Computed values

hybrid DFT (HSE06) predicts that ordered Cd0.25Mg0.75S0.75Se0.25 in R3m, no. 160 has a me* of 0.24 m0. DFT (PBEsol) predicts that MnAl in Pm-3m (+1.6% biaxial strain in the (110) plane, other dimensions held) (remark: without LO-TO splitting) has a highest Γ-point phonon frequency of 338 1/cm. r2SCAN+SOC gives GeSi5C2 in Pmm2 (+3.6% uniaxial strain along [100]) an electronic density of states near the Fermi level (within about 0.2 eV) of 0.041 states/eV per atom, a strain energy Es of 13.02 meV per atom and an applied uniaxial stress (σ > 0 for tension) of 7.599 GPa. TM gives CuW5 in P4/mmm, no. 123 an electronic density of states near the Fermi level (within about 0.2 eV) of 0.565 states/eV per atom. PET-MAD-S 1.6+D3(BJ) (machine-learned potential) predicts that Cs2H6InNa in Fm-3m, no. 225 has an enthalpy of formation of -0.2 eV atom⁻¹. DFT-LDA predicts that Cd3MnO4 in Pmmm, no. 47 (at the lattice parameters of MgCd3O4) has a magnetic moment per atom of 0.6 μB/atom. HSE03 predicts that sodium selenide in P-3m1, no. 164 has a calculated band-gap energy of 1.9 eV. vdW-DF3-opt2 gives B2Cr3V in Fmm2, no. 42 (uniaxial strain ∥ [001]: +1.6%, transverse dimensions constant) an electronic density of states near the Fermi level (within about 0.2 eV) of 0.826 states/eV per atom, a strain energy Es of 3.856 meV per atom and an applied uniaxial stress (σ > 0 for tension) of 8.057 GPa. DFT (PBEsol) predicts that YNiSi in P4/nmm has an enthalpy of formation of -0.8 eV atom⁻¹. hybrid DFT (HSE06) predicts that ordered Si0.5Ge0.25Sn0.25 in P3m1, no. 156 (0.5 GPa) (remark: doubtful) has a calculated band-gap energy of 0.3 eV. DFT (PBEsol) gives Ru3PtGeSi3 in P4mm an electronic density of states near the Fermi level (within about 0.2 eV) of 0.407 states/eV per atom. hybrid DFT (HSE06) gives AgGeInSe4 in I-4, no. 82 (uniaxial strain ε = +1% along [001]) a calculated direct band gap of 1.893 eV, a strain energy Es of 0.228 meV per atom and an applied uniaxial stress (σ > 0 for tension) of 0.276 GPa. DFT (PBEsol) predicts that ordered Zn0.25Cd0.5Hg0.25Se in Cm, no. 8 has a S-wave velocity of the polycrystalline material of 1.636 km s⁻¹ and an elastic-constant Debye temperature TD of 183.3 K. DFT (r2SCAN) predicts that Au4Si in Im-3m, no. 229 has an electronic density of states near the Fermi level (within about 0.2 eV) of 0.272 states/eV per atom. hybrid DFT (HSE06) gives AgVZr in P4/nmm, no. 129 a calculated band-gap energy of 0.0 eV. DFT (PBEsol) gives BCaPd3 in P4mm, no. 99 a cell volume per atom of 15 Å³/atom. r2SCAN-L gives CrMo4 in P-1, no. 2 an electronic density of states near the Fermi level (within about 0.4 eV) of 0.732 states/eV per atom. SCAN predicts that VSe in P63/mmc (-2% uniaxial strain along [0001]) (remark: not the ground state) has an electronic density of states near the Fermi level (within about 0.2 eV) of 0.082 states/eV per atom, a DOS spin polarization near EF of 15.60 % and a maximum site-projected spin moment of 2.639 μ_B. DFT (r2SCAN) gives LaSr in P-3m1, no. 164 (at the lattice parameters of CaLa) an average nearest-neighbor distance ⟨dNN⟩ of 3.692 Å and an avg. NN distance at the Sr site (12 neighbors) of 3.937 Å. B3LYP predicts that barium zincate in Cmcm, no. 63 (8 GPa) has a calculated band-gap energy of 4.4 eV. hybrid DFT (HSE06) predicts that zirconium germanate in Cmmm, no. 65 has an enthalpy of formation of -2.6 eV atom⁻¹. DFT (r2SCAN) gives FrPtClF5 in Cm (remark: doubtful: the cell and its end members may not have kept one structure) an alloy formation enthalpy from the R-3m parent compounds FrPtF6 and FrPtCl6 of -6.617 meV per atom. PBEsol+D3(BJ) gives Cu2GeHgS2Te2 in C2, no. 5 an enthalpy of formation of -0.2 eV atom⁻¹. DFT (r2SCAN) gives AuPd5Ta4 in Cmmm, no. 65 an electronic density of states near the Fermi level (within about 0.2 eV) of 0.581 states/eV per atom. GFN1-xTB (tight binding) predicts that As3Ga4N in Pmm2, no. 25 has a lowest zone-center optical phonon frequency (negative if imaginary) of 57.18 1/cm. hybrid DFT (HSE06) gives NbZn2Ag in P4/mmm an electronic density of states near the Fermi level (within about 0.2 eV) of 0.280 states/eV per atom and a mean Fermi velocity ⟨vF⟩ of 7.244 10⁵ m/s. DFT (r2SCAN) predicts that ordered PbGe0.5Sn0.5 in Pmm2, no. 25 (4.5 GPa) has a maximum distance from Sn to its first-shell neighbors of 2.805 Å and a volume change of -9.038 %. DFT (r2SCAN) gives calcium oxide in P6_3/mmc, no. 194 (ε_biax = +0.75% in the (0001) plane) a strain perpendicular to the (0001) plane of -0.140 %. EAM (force field) predicts that FePd5 in P-62m, no. 189 has a bulk modulus B0 of 194 GPa. DFT (PBEsol) predicts that TaW2Mo2C5 in P3m1 has an elastic modulus C33 of 897.7 GPa, an elastic modulus C44 of 247.9 GPa, a Poisson's ratio (Voigt–Reuss–Hill average) of 0.234, a polycrystalline longitudinal sound velocity of 7.362 km s⁻¹, a S-wave velocity of the polycrystalline material of 4.338 km s⁻¹ and an elastic-constant Debye temperature TD of 655.2 K. r2SCAN0 gives LaO4Y in P1, no. 1 (remark: doubtful: it includes the strain energy of another functional's geometry) an alloy formation enthalpy from the Amm2 parent compounds LaO2 and YO2 of 14.30 meV per atom. DFT (PBEsol) predicts that InGaO3 in R3c (+1.5% biaxial strain in the (0001) plane) has a lowest zone-center optical phonon frequency (negative if imaginary) of 130.1 1/cm, a lattice thermal conductivity at 300 K, averaged over x, y and z of 8.198 W/mK, a κ_lat ⊥ c at 300 K of 8.117 W/mK, a c-axis component of the lattice thermal conductivity tensor at 300 K of 8.359 W/mK and a Tr(κL)/3 at 300 K with zero isotopic mass variance of 8.216 W/mK.